| formula | space group | case | method | remark | result |
|---|---|---|---|---|---|
| the gas-phase dissociative electron attachment e⁻ + NbCl4(NHMe) → NbCl3(NHMe)⁻ + Cl | - | - | ωB97M-V//ωB97X-D3(BJ) | not checked against measurements | E<sub>th</sub> (thermochemical, 0 K) 1.13 eV |
| amorphous MoO<sub>3</sub> with an OH density of 4.1 nm⁻², as a model of native Mo oxide | - | reaction O-H* + MoO2Cl2 → O-MoO2Cl* + HCl at a full inhibitor layer of butylphosphonic acid (bound by BuPO3H2 + OH* → PC4H10O3* + H2O; 3.4 per nm²), less one molecule per cell,, 1.46 nm² periodic slab model | r²SCAN+rVV10 | not checked against measurements; one patch of a glass that a learned potential made; the reference layer relaxed to a lower form | net reaction energy with reactants and products at infinite separation 0.06 eV |
| InGaZnO4 | P2/m | N on O's site next to Si on Ga's site, Ga and Zn ordered in rows, charge +2, on the O site with 2 Ga at 1.90 Å and 2 Zn at 1.99 to 2.34 Å, atom: Si with 4 O at 1.64 to 1.82 Å and 1 N at 1.74 Å, part of the defect | r2SCAN | - | ground-state Bader charge of Si 3.20 e |
| the gas-phase dissociative ionization e⁻ + ReI → Re⁺ + I + 2 e⁻ | - | - | CCSD(T)//ωB97X-D3(BJ) | not checked against measurements; includes a large, rough spin-orbit shift; a ground state's spin is unsure | E<sub>th</sub> (thermochemical, 0 K) 9.60 eV |